We ran r²SCAN+D3(BJ) on N substituting for S (site 2 of 7) in Pt3SnSeS7 in P1 (1 in 28) and found that its a-axis lattice constant is 3.581 Å, its b-axis lattice constant is 6.191 Å, its c lattice constant is 11.36 Å, its mean dopant–neighbour distance over the 3 closest atoms is 2.110 Å and its relative change in volume per atom is -1.062 %.
When Ge on the In site (Ge_{In}) (next to 3 P and 1 Sb) in ordered InP0.5As0.25Sb0.25 in P3m1 (on 1 of 16 sublattice sites) is calculated with DFT-r2SCAN (remark: doubtful: the moment doesn't fit the electron count, so bands are partly filled on this k-mesh), the total magnetic moment per cell is 0.667 Bohr magnetons and the largest on-site spin moment is 0.098 Bohr magnetons.
When Pb on the Ga site (Pb_{Ga}) (10-fold site) in Ga4PdSc in P21/m (on 1 of 16 sublattice sites) is calculated with DFT-HSE06, the substitution energy E_sub is 0.94 eV.
When S substituting for Se (site 1 of 4) in KSb2Se4 in P-1 (1 in 16) is calculated with DFT-PBEsol, the substitution energy E_sub is -0.08 eV.